Calculated properties

crystal; theory; remark; result
MnF₂(100)/Pb₂O₃(10-1); r²SCAN+rVV10; -; "work of separation 1.06 J/m²; shortest distance across 1.98 Å; interface dipole 0.732 eV"
NiS(02-21)/cubic CdS(110); r²SCAN+rVV10; this method failed a lab check: work of separation; work of separation 0.744 J/m²